Computed values

Calculations on Zn on B's site in BN (space group F-43m) (net spin 1 μB at charge 0 and 0 μB at charge -1) with HISS (remark: such values missed their lab check) yield a vertical photoluminescence energy for electron capture at charge 0 of 5.07 eV, a vertical defect-to-conduction-band transition energy, initial charge -1 of 6.03 eV, a vertical photoluminescence energy for hole capture at charge -1 of 0.62 eV and a vertical optical ionization energy, hole to the valence band, initial charge state 0 of 1.58 eV.

Calculations on an O atom (bonded to 2 In and 1 Ga at 1.81 to 2.23 Å) in amorphous In-Ga-Zn-O (In:Ga:Zn = 1:4:1) (quenched sample no. 3, free of defects) with r2SCAN meta-GGA (remark: such values missed their lab check; a learned potential made the glass) yield an electric quadrupole coupling constant C_Q of the O-17 nucleus of 5.42 MHz and an electric field gradient asymmetry parameter of 0.53.

Calculations on the reaction B(C2H5)3(g) + NH2* → NH(B(C2H5)2)* + C2H6(g) (exchange with a surface group; the two bonds swap partners) at a surface Al atom on otherwise hydrogen-covered AlN(0001) surface (H on three top atoms in four, a neighbouring Al bears H, 1.00 nm² cell) with r2SCAN+rVV10 (remark: not checked against measurements; includes a rearrangement of the surface; the surface rearranged as it relaxed) yield an energy of adsorption of the unreacted species (exothermic taken as negative) of -0.86 eV.

Calculations on Re diffusion by exchange with a vacancy in Ni₂Al₃ (space group No. 164) (occupying the Al lattice site, associated with a missing Al atom) with r2SCAN meta-GGA (remark: not checked against measurements; the host rearranges differently round the pair and the lone vacancy; in the lowest pair an atom of Ni has filled the Al vacancy and left its own site empty) yield a solute–vacancy binding enthalpy at 0 K (positive when the pair is bound) of 0.36 eV.

Calculations on the abstraction reaction CH₃ + Hf(N(CH₃)₂)4 → Hf(CH₃NCH₂)(N(CH₃)₂)3 + CH₄ (gas phase) with ωB97M-V//ωB97X-D3(BJ) (remark: this method missed its lab check on activation energies) yield an enthalpy of activation at 298 K (doublet pathway, from separated reactants) of 32.9 kJ/mol.

With PBE0-D3(BJ) on r2SCAN+rVV10 geometries, we obtain for the reaction Si-H + HCl → Si-Cl + H2 of one molecule with one Si-H bond in a-SiCN:H with 21 at.% H (modeled as Si₄₆N₃₂C₂₆H₂₈) (at one Si–H bond of length 1.49 Å chosen for a low saddle-point energy, with nearest neighbours 1 H and 3 C for the attacked atom and 1 Si for the leaving atom) (remark: the same calculation in r2SCAN+rVV10 missed its lab check on reaction energies; the glass is a bond-switching model; this glass's gap and easiest reactions may be those of defects) a ΔEr (free gas + empty glass → reacted glass + free gaseous byproduct, < 0 if favorable) of -0.99 eV.

Calculations on the cleavage of the Ti–O bond by aqueous OH⁻ in the TiF₃-OTi(OH)₃ cluster model of TiO₂ (hydrolysis in 1 M etchant with 3 extra explicit solvent waters) with ωB97M-V/C-PCM//B3LYP-D4 (remark: this method missed its lab check; the change with temperature is unreliable; rough, as its top isn't a saddle; the metal has fewer neighbors than in many solids, so may react far more easily than its film; the metal may hold too few waters; ωB97M-V's barriers on metals are below measured ones; forms with a further bridge, which can be much lower, were left out) yield a log10 of the Eyring rate constant per bond (s⁻¹) at 80 °C and 1 M etchant of 6.6.

With transition-state theory with Eckart tunneling on CCSD(T)//ωB97X-D3(BJ), we obtain for the protonolysis reaction YCl₃(g) + HCOOH(g) → Y(HCOO)Cl₂(g) + HCl(g) (remark: the same calculation in ωB97M-V missed its lab check on rates; in ωB97M-V at 300 °C it's limited by collisions, so only an upper bound; overstated, as the saddle lies below the reactants; its basis overbinds saddles with such heavy atoms, so the barrier is probably too low) a log10(k∞/cm³ molecule⁻¹ s⁻¹) at 100 °C of -9.4, a log10(k∞/cm³ molecule⁻¹ s⁻¹) at 200 °C of -9.4, a log10(k∞/cm³ molecule⁻¹ s⁻¹) at 300 °C of -9.4 and a log10(k∞/cm³ molecule⁻¹ s⁻¹) at 400 °C of -9.3.

Calculations on the band of the Mo-Cl stretch of Cl bonded to Mo (one mode per cell) at the reacting site after the step O-H* + O-MoCl4* → (O)2MoCl3* + HCl (earlier: MoCl5 binds at O-H and loses Cl as HCl) on a-SiO₂ surface at a coverage of 4.1 OH/nm² (simulation cell of 1.5 nm²) with r2SCAN+rVV10 (remark: not checked against measurements; one small patch, and a learned potential made the glass; the product may have lower forms; less sure, as it couples to atoms that were held) yield an infrared intensity per cell for polarization perpendicular to the surface of 46 km/mol.

Calculations on a C vacancy with added H near the interface of nitrided SiO2 on the polar faces of 4H-SiC (interface 1 of nitrided SiO₂ on Si-face 4H-SiC (0001), 3.8 Å into the 4H-SiC) with HSE06 hybrid DFT (remark: one site in one model; a metastable level; this method missed its lab check) yield an ε(+3/+2) − E_VBM, 4H-SiC of 0.75 eV and an ε(+2/+1) − E_VBM, 4H-SiC of 0.65 eV.

With ωB97M-V//ωB97X-D3(BJ), we obtain for the gas-phase protolysis Sc(Me-amd)Cp2 + CH3OH → Sc(CH3O)Cp2 + HMe-amd (HMe-amd: N,N'-dimethylacetamidine, Me-amd: N,N'-dimethylacetamidinate) (remark: this method missed its lab check on transition metals' reaction enthalpies) an enthalpy change of the reaction at 298 K of 35.0 kJ/mol, a reaction free energy ΔG at 100 °C and 1 bar of 26.8 kJ/mol, a reaction free energy ΔG at 200 °C and 1 bar of 23.9 kJ/mol, a reaction free energy ΔG at 300 °C and 1 bar of 20.9 kJ/mol and a reaction free energy ΔG at 400 °C and 1 bar of 17.8 kJ/mol.

Calculations on Cd incorporated on the Si sublattice (Cd_Si) in NbSi₂ (space group No. 180) (chemical potentials bounded by the elemental phases or spontaneous vacancy formation, competing compounds not considered) with optB86b-vdW on r2SCAN geometries (remark: not checked against measurements) yield a Cd impurity formation energy in the Nb-rich limit, referenced to bulk Cd of 1.26 eV and a Cd impurity formation energy in the Si-rich limit, referenced to bulk Cd of 2.06 eV.